{"formula": "CaNiGe2O6", "sg": "C2/c", "xc": "r2SCAN+U", "highest phonon frequency [cm-1]": 888, "highest longitudinal phonon frequency at gamma [cm-1]": 868, "mean phonon frequency [cm-1]": 384, "Debye temperature of the mean phonon frequency [K]": 737, "widest phonon gap [cm-1]": 161, "zero point energy [meV/atom]": 71.4}
{"formula": "orthorhombic GaVO₄", "sg": "Cmcm", "xc": "r²SCAN", "highest phonon frequency [cm-1]": 1032, "highest longitudinal phonon frequency at gamma [cm-1]": 1032, "mean phonon frequency [cm-1]": 418, "Debye temperature of the mean phonon frequency [K]": 802, "widest phonon gap [cm-1]": 101, "zero point energy [meV/atom]": 77.7}
{"formula": "trigonal Rb₂ZrF₆", "sg": "P3̄m1", "xc": "r²SCAN", "highest phonon frequency [cm-1]": 582, "highest longitudinal phonon frequency at gamma [cm-1]": 582, "mean phonon frequency [cm-1]": 211, "Debye temperature of the mean phonon frequency [K]": 406, "widest phonon gap [cm-1]": 209, "zero point energy [meV/atom]": 39.3}
{"formula": "monoclinic La₅V₂O₁₂", "sg": "C2", "xc": "r2SCAN+U", "highest phonon frequency [cm-1]": 781, "highest longitudinal phonon frequency at gamma [cm-1]": 780, "mean phonon frequency [cm-1]": 313, "Debye temperature of the mean phonon frequency [K]": 600, "widest phonon gap [cm-1]": 0, "zero point energy [meV/atom]": 58.2}
{"formula": "orthorhombic Bi₁₂FeO₂₀", "sg": "I222", "xc": "r2SCAN+U", "highest phonon frequency [cm-1]": 652, "highest longitudinal phonon frequency at gamma [cm-1]": 641, "mean phonon frequency [cm-1]": 263, "Debye temperature of the mean phonon frequency [K]": 505, "widest phonon gap [cm-1]": 41, "zero point energy [meV/atom]": 49.0}
{"formula": "triclinic AgMg₂WO₆", "sg": "P1", "xc": "r²SCAN", "remark": "may be too low, without LO-TO splitting", "highest phonon frequency [cm-1]": 807}
{"formula": "Sr2AlO4", "sg": "I4/mmm", "xc": "r²SCAN", "remark": "may be too low, without LO-TO splitting", "highest phonon frequency [cm-1]": 665}
{"formula": "monoclinic GeSbP", "sg": "Pm", "xc": "r2SCAN+rVV10", "highest phonon frequency [cm-1]": 376, "highest longitudinal phonon frequency at gamma [cm-1]": 376, "mean phonon frequency [cm-1]": 189, "Debye temperature of the mean phonon frequency [K]": 362, "widest phonon gap [cm-1]": 67, "zero point energy [meV/atom]": 35.1}